Calculated properties

Formula & Space group & Case & Theory & Remark & Mean outward NN displacement Δr around the defect [Å] & Largest displacement magnitude among host-lattice atoms [Å] \\
\hline
V$_{5}$Ga$_{3}$ & I-4m2, no. 119 & neutral vanadium monovacancy (next to 6 Ga and 6 V), 32-atom cell & r2SCAN & - & -0.025 & 0.135 \\
Cu$_{2}$Ge & P4/nmm, no. 129 & neutral Cu-on-Ge antisite defect, 24-atom cell & r2SCAN & - & -0.025 & 0.080 \\
Ta$_{2}$WMoSe$_{8}$ & P-6m2, no. 187 & neutral Se monovacancy (site 2 of 4), 36-atom cell & r2SCAN+rVV10 & - & -0.047 & 0.049 \\
TaNbC$_{2}$ & P-1, no. 2 & neutral C monovacancy (site 2 of 5), 32-atom cell & r2SCAN & - & 0.057 & 0.078 \\
ZrPd$_{6}$Bi & P4/mmm, no. 123 & neutral Zr-on-Pd antisite defect (next to 8 Pd and 4 Zr), 32-atom cell & r2SCAN & - & 0.038 & 0.178 \\
HfIr2In & I4/mmm & neutral In-on-Hf antisite, 32-atom cell & r2SCAN & - & 0.007 & 0.015 \\
PbSn4Se5 & C2/m & neutral Se vacancy (next to 1 Pb and 5 Sn), 30-atom cell & r2SCAN & - & -0.176 & 0.510 \\
Sc$_{3}$HfAl$_{8}$ & Cm, no. 8 & neutral Al monovacancy (site 4 of 4), 36-atom cell & r2SCAN & - & -0.117 & 0.175 \\
A15 Nb$_{3}$Bi & - & neutral Bi monovacancy, 32-atom cell & r2SCAN & - & -0.058 & 0.062 \\
Sc$_{6}$PtSe$_{2}$ & P-62m, no. 189 & neutral Sc monovacancy (11-fold site), 27-atom cell & r2SCAN & - & -0.036 & 0.545 \\
MoRhP & Pnma, no. 62 & neutral Rh monovacancy, 24-atom cell & r2SCAN & - & -0.064 & 0.158 \\
Sr$_{8}$Pd$_{5}$Au & I-4, no. 82 & neutral Sr monovacancy (next to 3 Pd), 28-atom cell & r2SCAN & doubtful: the cell, or its vacuum, may be too small for this result & 0.775 & 1.113 \\